Computed values

compound  space group  method  remark  formation energy from the elements [eV atom⁻¹]
monoclinic WReS3Te  #11  vdW-DF-C09  -  -0.7
rhombohedral SnSi4C5  #160  r²SCAN  doubtful: it includes the strain energy of another functional's geometry  0.0
monoclinic Hf2Ta3WC6  #5  SevenNet-l3i5 (machine-learned potential)  -  -0.7
hexagonal Sc6TiTe2  #189  DFT-LDA  -  -0.6